Calculated properties

## [NiF4(H2O)2]²⁻ in aqueous solution, distorted octahedral, triplet
ωB97M-V/SMD//B3LYP-D4 with no outer waters results
remark: a species may have a lower form
lowest Ni–F WBI: 0.16
highest nickel–fluorine Wiberg bond order: 0.21
Wiberg index of the nickel–water bond: 0.10